crystal & case & functional & remark & C-Si distance at the transition state (a bond that the reaction forms) [Å] & Al-C distance at the transition state (a bond that the reaction breaks) [Å] \\
\hline
bare β-Si3N4(0001) & reaction AlMe2* → AlMe* + Me* (further dissociation; following AlMe3 → AlMe2* + Me*; the grafted Al is bonded to three N and one Si of the surface), 1.50 nm² cell & r²SCAN+rVV10 & a ligand had already left the adsorbed group, unlike in the equation; the starting fragment isn't quite the equation's & 2.67 & 1.99 \\